| crystal | symmetry | case | method | remark | log10 of the vacancies per host atom needed to trap half of the S (100 °C) | log10 of the vacancies per host atom needed to trap half of the S (400 °C) | log10 of the vacancies per host atom needed to trap half of the S (800 °C) |
|---|---|---|---|---|---|---|---|
| cubic PtAl₂ | No. 225 | S trapped at a vacancy of Al | DFT (r2SCAN) | not checked against measurements; the lowest interstitial has a host atom off its site, which may take a high barrier to reach; in the undisturbed crystal it would dissolve less, bind to vacancies much more strongly and perhaps move faster | -9.1 | -4.9 | -2.9 |
| orthorhombic Mo₂C | No. 60 | S trapped at a vacancy of Mo | DFT (r2SCAN) | not checked against measurements; the lowest interstitial has a host atom off its site, which may take a high barrier to reach; in the undisturbed crystal it would dissolve less, bind to vacancies more strongly and perhaps move faster | -38.9 | -21.7 | -13.7 |
| Ru2Al3 | I4/mmm | S trapped at a vacancy of Ru | DFT (r2SCAN) | not checked against measurements | -45.1 | -25.3 | -16.1 |
| trigonal Ni₂Al₃ | No. 164 | S trapped at a vacancy of Ni | PBEsol on rescaled r2SCAN geometries | not checked against measurements; the lowest interstitial has a host atom off its site, which may take a high barrier to reach; in the undisturbed crystal it would dissolve less, bind to vacancies more strongly and perhaps move faster | -16.7 | -9.2 | -5.7 |
| cubic TiC | No. 225 | S trapped at a vacancy of Ti | RPBE on rescaled r2SCAN geometries | not checked against measurements; the lowest interstitial has a host atom off its site, which may take a high barrier to reach; in the undisturbed crystal it would dissolve less, bind to vacancies much more strongly and perhaps move faster; the lone vacancy reconstructs, with host C displaced off the lattice sites | -41.6 | -22.7 | -13.9 |